First-principles data

At the PET-OMat-S+D3(BJ) (machine-learned potential) level, Al4C2SSe (I-4) shows a shear modulus (VRH average) of 66.55 GPa, a Young's modulus E in the Hill approximation of 166.7 GPa, an elastic stiffness c11 of 174.2 GPa, an elastic stiffness c12 of 76.10 GPa, an elastic stiffness c13 of 86.95 GPa and an elastic stiffness c33 of 161.3 GPa. According to MACE-MPA-0 (machine-learned potential), MnIrZn4 (Immm) (remark: not the ground state) has a shear modulus (VRH average) of 63.23 GPa, a Young's modulus E in the Hill approximation of 165.2 GPa, a ν_VRH of 0.306, a polycrystalline longitudinal elastic wave velocity v_l of 4.745 km s⁻¹, a polycrystalline transverse sound velocity of 2.506 km s⁻¹ and a Θ_D (elastic) of 346.2 K. According to AM05, RbTl3I4 (Cmmm) has a shear modulus (VRH average) of 5.89 GPa, a Young's modulus E in the Hill approximation of 15.43 GPa, a ν_VRH of 0.310, a polycrystalline longitudinal elastic wave velocity v_l of 1.964 km s⁻¹ and a polycrystalline transverse sound velocity of 1.030 km s⁻¹. According to PET-MAD-S 1.6 (machine-learned potential), Ba3Hg4Ge2 (C2/m) has a shear modulus (VRH average) of 21.25 GPa, a Young's modulus E in the Hill approximation of 53.27 GPa, a ν_VRH of 0.253, a polycrystalline longitudinal elastic wave velocity v_l of 2.832 km s⁻¹, a polycrystalline transverse sound velocity of 1.628 km s⁻¹ and a Θ_D (elastic) of 170.8 K. According to SevenNet-l3i5 (machine-learned potential), MnPtZn2 (I4/mmm) (P = 3 GPa) has a shear modulus (VRH average) of 41.94 GPa, a Young's modulus E in the Hill approximation of 114.8 GPa, an elastic stiffness c11 of 195.0 GPa, an elastic stiffness c12 of 109.2 GPa, an elastic stiffness c13 of 136.6 GPa and an elastic stiffness c33 of 155.1 GPa. At the SevenNet-l3i5 (machine-learned potential) level, RuZn (Pm-3m) shows a shear modulus (VRH average) of 33.60 GPa, a Young's modulus E in the Hill approximation of 94.50 GPa and a ν_VRH of 0.406. According to SevenNet-l3i5 (machine-learned potential), TaMo2C2 (R-3m) has a shear modulus (VRH average) of 100.7 GPa, a Young's modulus E in the Hill approximation of 270.4 GPa, an elastic stiffness c11 of 423.3 GPa, an elastic stiffness c12 of 201.8 GPa, an elastic stiffness c13 of 230.6 GPa and an elastic stiffness c33 of 415.9 GPa. According to MACE-MPA-0 (machine-learned potential), CaNi2GeSi (P4/nmm) (with the lattice vectors of CaPt2GeSi) has a shear modulus (VRH average) of 29.31 GPa, a Young's modulus E in the Hill approximation of 72.81 GPa, an elastic stiffness c11 of 98.99 GPa, an elastic stiffness c12 of 10.41 GPa, an elastic stiffness c13 of 30.56 GPa and an elastic stiffness c33 of 82.16 GPa. According to MACE-MPA-0+D3(BJ) (machine-learned potential), cadmium metavanadate (Amm2) has a shear modulus (VRH average) of 12.68 GPa, a Young's modulus E in the Hill approximation of 35.22 GPa, a ν_VRH of 0.389, a polycrystalline longitudinal elastic wave velocity v_l of 4.628 km s⁻¹, a polycrystalline transverse sound velocity of 1.972 km s⁻¹ and a Θ_D (elastic) of 255.3 K. At the PET-MAD-S 1.6 (machine-learned potential) level, IrTi4Al5 (P4/mmm) shows a shear modulus (VRH average) of 75.17 GPa, a Young's modulus E in the Hill approximation of 187.6 GPa, an elastic stiffness c11 of 237.4 GPa, an elastic stiffness c12 of 52.99 GPa, an elastic stiffness c13 of 93.72 GPa and an elastic stiffness c33 of 165.7 GPa. According to PET-OMAD-S (machine-learned potential), ScIn3N4 (Pm-3m) has a shear modulus (VRH average) of 107.9 GPa, a Young's modulus E in the Hill approximation of 270.5 GPa, an elastic stiffness c11 of 299.6 GPa, an elastic stiffness c12 of 124.7 GPa, an elastic stiffness c44 of 124.1 GPa and a ν_VRH of 0.254. According to MACE-MPA-0 (machine-learned potential), AuNiSn (P-62m) has a shear modulus (VRH average) of 7.36 GPa, a Young's modulus E in the Hill approximation of 21.59 GPa, an elastic stiffness c11 of 141.7 GPa, an elastic stiffness c12 of 131.0 GPa, an elastic stiffness c13 of 97.11 GPa and an elastic stiffness c33 of 106.2 GPa.